BaOsAsO6 in P312, #149 by HSE06 hybrid DFT (remark: not the ground state) -> magnetic moment 0.33 μB per atom
ZrCuSn in P63mc, #186 by rSCAN -> density of states within about 0.2 eV of the Fermi level 0.353 states/eV per atom